DFT (r2SCAN) run on Co2Sn3Te3 (R-3) finished: CBM effective mass = 1.40 m₀
DFT (r2SCAN) run on NaLiCO3 (P-6) finished: CBM effective mass = 0.68 m₀
r2SCAN+rVV10 run on tetragonal K₂MgCdSb₂ (P4̄m2, tetragonal) finished: CBM effective mass = 0.19 m₀
r2SCAN+rVV10 run on C15H12F3N3 (P-1) finished: CBM effective mass = 9.10 m₀
r2SCAN+rVV10 run on C14H6K2O18Tb2 (P-1) finished: CBM effective mass = 4.60 m₀
r2SCAN+rVV10 run on monoclinic Ag₂TiTe₃ (C2/m, monoclinic) finished: CBM effective mass = 1.30 m₀
r2SCAN+rVV10 run on tetragonal NaInTe₂ (I4/mcm, tetragonal) finished: CBM effective mass = 0.26 m₀
r2SCAN+rVV10 run on triclinic C₃₂H₃₂N₂O₂ (P1̄, triclinic) finished: CBM effective mass = 1.20 m₀
DFT (r2SCAN) run on KInF3 (C2/m) finished: CBM effective mass = 0.85 m₀
r2SCAN+U run on Y4CoCr3O12 (P-1) finished: CBM effective mass = 3.50 m₀
r2SCAN+rVV10 run on rhombohedral BiCuP₂Se₆ (R3̄, rhombohedral) finished: CBM effective mass = 0.23 m₀
r2SCAN+U run on monoclinic La₂CoPdO₆ (P2₁/c, monoclinic) finished: CBM effective mass = 2.90 m₀
r2SCAN+rVV10 run on cubic Cs₂HgCdCl₆ (Fm3̄m, cubic) finished: CBM effective mass = 0.23 m₀
DFT (r2SCAN) run on monoclinic strontium mononitride (SrN) (C2/m, monoclinic) finished: CBM effective mass = 2.00 m₀
r2SCAN+rVV10 run on MgSnAsP (Cc) finished: CBM effective mass = 0.14 m₀
DFT (r2SCAN) run on monoclinic K₂Er₄Cu₄S₉ (C2/m, monoclinic) finished: CBM effective mass = 0.68 m₀